Calculated properties

With PBEsol, we obtain for CsCa2O6I in R3 a static dielectric constant ε0 of 9.7.
With r²SCAN+SOC, we obtain for InBP2 in R3m a near-Fermi-level density of states (DOS, window half-width ≈ 0.4 eV) of 0.060 states/eV per atom.
Calculations on a neutral Ne interstitial in Zr3TiIn3Se8 in R-3m (30-atom cell, from the pure elements) with r²SCAN+D3(BJ) yield an E_form of 0.01 eV.
With HSEsol, we obtain for a (001) slab of Co8Ir in I4/mmm (d_slab = 7.0 Å) (remark: doubtful: the cells may be in different spin or electronic states, so their differences needn't come from the stated change) a total magnetic moment per atom of 1.86 μ_B/atom.
Calculations on the (010) surface of PdNiGe2 in P21/m (5.3 Å film) with PBEsol yield a surface energy per unit area of 1.44 J/m^2.
Calculations on SnCuRhMg in F-43m with PBEsol yield a compression modulus of 129 GPa.
Calculations on a neutral Fe-on-Cr antisite in CrFeNi6 in P4/mmm (32-atom cell, from the pure elements) with PBEsol yield an E_form of -0.31 eV.
With HSE06, we obtain for Ru_Ti in gamma-titanium aluminide in P4/mmm (25% Ru substitution) a near-Fermi-level density of states (DOS, window half-width ≈ 0.4 eV) of 0.566 states/eV per atom.
Calculations on the (11-20) surface of BeZn2SeTe2 in P3m1 (4.1 Å film) with HSE06 yield an ionisation energy of 6.23 eV.
Calculations on a (100) slab of InNiCoSb in P21 (d_slab = 14.6 Å) with r2SCAN yield a surface energy per unit area of 0.55 J/m^2.
With r2SCAN, we obtain for ordered SrIn0.5Ga1.5Ag2 in P-4m2 a V/N of 22.7 Å³ per atom.
Calculations on Cd_Sc (site 2 of 2) in In2Sc4YN7 in C2/m (site fraction 1/8) with r2SCAN yield an a of 10.72 Å, a b-axis lattice constant of 3.282 Å, a c-axis length of 9.888 Å, a ⟨d⟩ from the doped site to its 6 NNs of 2.395 Å and a relative change in volume per atom of 1.206 %.
With r2SCAN, we obtain for Sb_Ge (6-fold site) in Al6Ge5 in R-3c (site fraction 1/30) a calculated largest energy gap near the Fermi level of 0.651 eV and a calculated gap between the highest occupied and lowest unoccupied levels of 0.000 eV.
With TASK, we obtain for RbKBa4Bi2O10 in C2/m (remark: doubtful) a hole eff. mass (directional harmonic avg.) of 2.026 mₑ.
Calculations on Hg substituting for Sb in rhombohedral Sb2Te3 in R-3m (1 in 14) with HLE17 yield a calculated largest energy gap near the Fermi level of 0.659 eV and a calculated gap between the highest occupied and lowest unoccupied levels of 0.000 eV. Experiment gives undoped Sb2Te3 (rhombohedral, R-3m) a band gap of 0.3 eV.
Calculations on a (11-20) slab of RuLa in P63/mmc (d_slab = 4.9 Å) with HSE06 (remark: doubtful: it includes the strain energy of another functional's geometry) yield a surface energy per unit area of 1.00 J/m^2.
Calculations on a (100) slab of Ag4Sr in I4/mmm (d_slab = 6.4 Å) with r2SCAN yield a work function of 3.51 eV.
Calculations on a (100) slab of InAgRbCl6 in C2 (d_slab = 6.9 Å) with PBEsol yield a work function of 6.62 eV.
With HSE06, we obtain for neutral Si_Ga (4-fold site) in Ga3Pt4La2Si in P-4m2 (30-atom supercell) a near-Fermi-level density of states (DOS, window half-width ≈ 0.4 eV) of 0.441 states/eV per atom.
With r²SCAN+rVV10, we obtain for yttrium indium oxide (YInO3) in P63cm an E_form of -2.92 eV atom⁻¹.
Calculations on the (100) surface of Sb2OS2 in Cmc21 (5.8 Å film) with HSE06 (remark: doubtful: the cells may differ in a second way, such as a distortion that only some of them made, so their differences needn't come from the stated change) yield a calculated Eg (direct) of 1.510 eV.
With PET-MAD-S 1.6 (machine-learned potential), we obtain for Ti2Te in I4/mmm a V/N of 18.1 Å³ per atom.
Calculations on a (10-10) slab of MnNbAs in P-62m (d_slab = 11.1 Å) with r2SCAN (remark: not the ground state) yield a calculated energy gap of 0.00 eV.
With HSE06, we obtain for Zr_Hf in a sheet of hafnium disulfide (HfS2) (site fraction 1/16) an EA of 5.09 eV.
With r2SCAN, we obtain for Hf2Si in P-62m an elastic stiffness c33 of 208.5 GPa, an elastic stiffness c44 of 106.7 GPa, a polycrystalline Poisson's ratio ν (Hill average) of 0.240, a longitudinal wave velocity of the polycrystalline aggregate of 4.862 km s⁻¹, an aggregate shear-wave velocity VS of 2.843 km s⁻¹ and a Debye temperature derived from elastic moduli of 352.6 K.
Calculations on a neutral Al vacancy in TiWMoAl in F-43m (32-atom cell) with optB86b-vdW yield a near-Fermi-level density of states (DOS, window half-width ≈ 0.4 eV) of 0.728 states/eV per atom.
With r²SCAN+rVV10, we obtain for Ni_Pd (site 1 of 2) in InAu12Pd3 in P4/mmm (site fraction 1/6) a near-Fermi-level density of states (DOS, window half-width ≈ 0.4 eV) of 0.379 states/eV per atom.
With r2SCAN, we obtain for Te_I (next to 4 K and 2 Na) in ordered K0.6Na0.4I in Immm (site fraction 1/15) a calculated largest energy gap near the Fermi level of 2.828 eV and a calculated gap between the highest occupied and lowest unoccupied levels of 0.691 eV.
Calculations on neutral Mg_In in ordered Mg1.5Zn0.5In in P4/mmm (24-atom supercell) with r2SCAN yield a near-Fermi-level density of states (DOS, window half-width ≈ 0.4 eV) of 0.364 states/eV per atom.
With HSE06+D3, we obtain for a sheet of CaOCl in C2/m (2 layers) an EA of 3.25 eV.
Calculations on neutral V_Zn in InBiZnS4 in Imma (28-atom supercell) with r2SCAN (remark: doubtful: the moment doesn't fit the electron count, so bands are partly filled on this k-mesh) yield a total magnetization of the cell of 1.043 μB and a largest single-site spin moment (m_max) of 0.074 μB.
Calculations on Co3Fe5 in I4/mmm with PBEsol yield an E_form of -0.03 eV atom⁻¹.